Q: What does DFT (r2SCAN) give for Au<sub>2</sub>ZnSnS<sub>3</sub>Te (Cm, monoclinic)?
A: The mean Zn-site bond distance (CN = 4) is 2.445 Å.

Task: estimate the DFT (r2SCAN) result for ordered ZnGeP<sub>1.5</sub>Sb<sub>0.5</sub> (C2, monoclinic).
Answer: mean Zn-site bond distance (CN = 4) 2.431 Å